Computed values

formula	symmetry	theory	formation energy [eV/atom]
Cs2Au3Bi5 intermetallic	Ibam	r2SCAN+rVV10	-0.23
Zn3Te2Se	Imm2	r2SCAN	-0.65
Ni13In9 intermetallic	C2/m	r2SCAN	-0.13
Ca4MgFe8O17 (calcium magnesium iron oxide)	P1	r2SCAN+U+rVV10	-2.24